am-Al2O3 with 7.2 F per nm² of surface, reaction Al* + TMEDA(g) → Al(TMEDA)* (TMEDA = tetramethylethylenediamine) at a top Al atom (originally bonded to 2 O and 2 F), 1.11 nm² surface cell | ωB97M-V//r²SCAN+rVV10 (remark: not checked against measurements; one patch of a glass that a learned potential made; the surface is metastable, as it has a lower form) | reaction energy for uptake of the ligand: -2.31 eV
a-AlF3, reaction Al(acac)2* + F* + Sn(acac)2(g) → Al(acac)3* + SnF(acac)(g) at a top Al atom (originally bonded to 5 F), 1.39 nm² surface cell | r²SCAN+rVV10 (remark: not checked against measurements; a state may be metastable; crowded by its periodic images; one site of one small amorphous model) | reaction energy for uptake of the ligand: 0.54 eV
HfF4(100) surface with one added formula unit of HfF4, reaction Hf(hfac)2* + F* + Hhfac(g) → Hf(hfac)3* + HF(g) at the added Hf atom (originally bonded to 6 F), 1.52 nm² surface cell | ωB97M-V//r²SCAN+rVV10 (remark: not checked against measurements; a state may be metastable; crowded by its periodic images) | reaction energy for uptake of the ligand: 0.13 eV
am-HfO2 with 6.7 F per nm² of surface, reaction Hf(OCH3)2* + F* + Si(CH3)3(OCH3)(g) → Hf(OCH3)3* + SiF(CH3)3(g) at a top Hf atom (originally bonded to 5 F and 1 O), 1.19 nm² surface cell | ωB97M-V//r²SCAN+rVV10 (remark: not checked against measurements; one patch of a glass that a learned potential made; the surface is metastable, as it has a lower form) | reaction energy for uptake of the ligand: -0.18 eV